Crystal & Symmetry & System & Functional & Remark & Result \\
\hline
rutile tin dioxide & - & As dopant on an O site (As$_{O}$) & DFT-r2SCAN & - & shortest As–O bond length, q = +5 1.78 angstrom; distance of the As atom from the lattice site, charge +5 1.53 angstrom; shortest As–O bond length, q = +3 1.83 angstrom; distance of the As atom from the lattice site, charge +3 1.28 angstrom; shortest As–O bond length, q = +1 1.92 angstrom; distance of the As atom from the lattice site, charge +1 0.86 angstrom \\
alpha-tellurium dioxide & #92 & As dopant on a Te site (As$_{Te}$) & DD-RSH-CAM & - & shortest As–O bond length, q = +1 1.64 angstrom; distance of the As atom from the lattice site, charge +1 0.49 angstrom; shortest As–O bond length, q = -1 1.75 angstrom; distance of the As atom from the lattice site, charge -1 0.13 angstrom \\
B-Ta2O5 & C2/c & As on Ta's site & DFT-r2SCAN & - & shortest As–O bond length, q = -2 1.77 angstrom; distance of the As atom from the lattice site, charge -2 0.25 angstrom \\
monoclinic ZrO2 & P21/c & interstitial As & DFT-HSE06 & - & shortest As–O bond length, q = +5 1.75 angstrom; shortest As–O bond length, q = +3 1.73 angstrom; shortest As–O bond length, q = +1 2.06 angstrom; shortest As–O bond length, q = -1 1.89 angstrom; shortest As–Zr bond length, q = -3 2.51 angstrom \\
yttrium aluminum garnet (YAG) & - & As in an interstitial position (As$_{i}$) & DD-RSH-CAM & this charge state isn't settled & shortest As–O bond length, q = +5 1.74 angstrom; shortest As–O bond length, q = +3 1.70 angstrom; shortest As–O bond length, q = +1 1.81 angstrom; shortest As–O bond length, q = -1 1.83 angstrom \\
HfZrO$_4$ (HZO) & #65 & As dopant on an O site (As$_{O}$), on the 4g site with 1 Hf + 2 Zr neighbours at a mean 2.10 Å & DFT-HSE06 & - & shortest As–O bond length, q = +5 1.72 angstrom; distance of the As atom from the lattice site, charge +5 1.64 angstrom; shortest As–O bond length, q = +3 1.81 angstrom; distance of the As atom from the lattice site, charge +3 1.57 angstrom; shortest As–Hf bond length, q = -1 2.47 angstrom; distance of the As atom from the lattice site, charge -1 0.81 angstrom \\
HfO$_2$ (hafnium oxide) & #137 & As in an interstitial position (As$_{i}$) & DFT-HSE06 & this charge state isn't settled & shortest As–O bond length, q = +5 1.67 angstrom; shortest As–O bond length, q = +4 1.75 angstrom; shortest As–O bond length, q = +3 1.75 angstrom; shortest As–O bond length, q = -1 1.84 angstrom; shortest As–Hf bond length, q = -3 2.58 angstrom \\
cubic yttrium oxide & #206 & As dopant on an Y site (As$_{Y}$), on the 8a site with 6 O neighbours at a mean 2.28 Å & DFT-HSE06 & - & shortest As–O bond length, q = +2 1.90 angstrom; distance of the As atom from the lattice site, charge +2 0.00 angstrom; shortest As–O bond length, q = 0 1.85 angstrom; distance of the As atom from the lattice site, charge 0 0.41 angstrom; shortest As–O bond length, q = -2 2.13 angstrom; distance of the As atom from the lattice site, charge -2 0.97 angstrom \\
anatase TiO2 & I41/amd & As on Ti's site & DD-RSH-CAM & this charge state isn't settled & shortest As–O bond length, q = +1 1.81 angstrom; distance of the As atom from the lattice site, charge +1 0.00 angstrom; shortest As–O bond length, q = -1 2.04 angstrom; distance of the As atom from the lattice site, charge -1 0.00 angstrom \\
tetragonal barium titanate & #99 & As dopant on a Ti site (As$_{Ti}$) & DD-RSH-CAM & the perfect host is probably unstable at 0 K & shortest As–O bond length, q = +1 1.74 angstrom; distance of the As atom from the lattice site, charge +1 0.13 angstrom; shortest As–O bond length, q = -1 1.79 angstrom; distance of the As atom from the lattice site, charge -1 0.30 angstrom \\
ZnInGaO$_4$ (indium gallium zinc oxide) & #160 & As dopant on an In site (As$_{In}$) & DFT-HSE06 & this charge state isn't settled & shortest As–O bond length, q = +2 1.88 angstrom; distance of the As atom from the lattice site, charge +2 0.01 angstrom; shortest As–O bond length, q = 0 2.11 angstrom; distance of the As atom from the lattice site, charge 0 0.03 angstrom \\
rhombohedral yttrium oxyfluoride & #166 & As in an interstitial position (As$_{i}$) & DFT-HSE06 & the guest may have taken a host atom's site & shortest As–O bond length, q = +5 1.68 angstrom; shortest As–O bond length, q = +3 1.79 angstrom; shortest As–Y bond length, q = -3 2.53 angstrom \\